First-principles data

LDA predicts that orthorhombic HgIn4Te3 (space group Pmmm) (remark: doubtful: it includes the strain energy of another functional's geometry) has an energy per atom referenced to the P2/c atomic arrangement of 19.83 meV atom⁻¹.
SevenNet-0 (machine-learned potential) gives monoclinic AlNiCoSi2 (space group P21/m) an energy per atom referenced to the P2/c atomic arrangement of -0.43 meV atom⁻¹.
GGA-PBEsol predicts that GaTaO4 (space group Pnc2) has an energy per atom referenced to the P2/c atomic arrangement of 25.36 meV atom⁻¹.
RPA@r2SCAN gives orthorhombic indium tantalate (space group Pnc2) an energy per atom referenced to the P2/c atomic arrangement of 25.72 meV atom⁻¹.
LDA predicts that orthorhombic GaAlNb2 (space group F222) (remark: doubtful: it includes the strain energy of another functional's geometry) has an energy per atom referenced to the P2/c atomic arrangement of -11.20 meV atom⁻¹.